{"formula": "gas-phase reaction [SiCl2]2 → 2 SiCl2", "xc": "ωB97M(2)//PBE0-D3(BJ)", "remark": "not checked against measurements", "ΔH_298K of dissociation [kJ/mol]": 83.2}
{"formula": "the gas-phase reaction [InHCl2]2 → 2 InHCl2", "xc": "ωB97M-V//PBE0-D3(BJ)", "remark": "not checked against measurements", "ΔH_298K of dissociation [kJ/mol]": 127.6, "free energy change ΔG for the reaction at 298 K, 1 bar [kJ/mol]": 77, "free energy change ΔG for the reaction at 500 K, 1 bar [kJ/mol]": 40, "free energy change ΔG for the reaction at 700 K, 1 bar [kJ/mol]": 4}
{"formula": "gas-phase reaction [Ga(iBu)3]2 → 2 Ga(iBu)3", "xc": "ωB97M-V//PBE0-D3(BJ)", "remark": "the dimer is a loose pair", "ΔH_298K of dissociation [kJ/mol]": 32.2, "free energy change ΔG for the reaction at 298 K, 1 bar [kJ/mol]": -24, "free energy change ΔG for the reaction at 500 K, 1 bar [kJ/mol]": -66, "free energy change ΔG for the reaction at 700 K, 1 bar [kJ/mol]": -108}
{"formula": "gas-phase reaction [IrCl(CO)2]2 → 2 IrCl(CO)2", "xc": "PBE0-D3(BJ)", "remark": "not checked against measurements", "ΔH_298K of dissociation [kJ/mol]": 217.9, "reaction entropy ΔS_r (298 K, 1 bar) [J/(mol K)]": 201}
{"formula": "gas-phase reaction [Pb(OtBu)2]2 → 2 Pb(OtBu)2", "xc": "ωB97M-V//PBE0-D3(BJ)", "remark": "not checked against measurements", "ΔH_298K of dissociation [kJ/mol]": 186.7, "free energy change ΔG for the reaction at 298 K, 1 bar [kJ/mol]": 123, "free energy change ΔG for the reaction at 500 K, 1 bar [kJ/mol]": 77, "free energy change ΔG for the reaction at 700 K, 1 bar [kJ/mol]": 33}
{"formula": "gas-phase reaction [Y(OMe)3]2 → 2 Y(OMe)3", "xc": "PBE0-D3(BJ)", "remark": "not checked against measurements", "ΔH_298K of dissociation [kJ/mol]": 245.3, "reaction entropy ΔS_r (298 K, 1 bar) [J/(mol K)]": 225}
{"formula": "gas-phase reaction [BMe2(SMe)]2 → 2 BMe2(SMe)", "xc": "ωB97M-V//PBE0-D3(BJ)", "remark": "not checked against measurements", "ΔH_298K of dissociation [kJ/mol]": 34.9, "free energy change ΔG for the reaction at 298 K, 1 bar [kJ/mol]": -33, "free energy change ΔG for the reaction at 500 K, 1 bar [kJ/mol]": -77, "free energy change ΔG for the reaction at 700 K, 1 bar [kJ/mol]": -119}
{"formula": "gas-phase reaction [Zn(NH2)2]2 → 2 Zn(NH2)2", "xc": "PBE0-D3(BJ)", "remark": "not checked against measurements", "ΔH_298K of dissociation [kJ/mol]": 137.9, "reaction entropy ΔS_r (298 K, 1 bar) [J/(mol K)]": 178}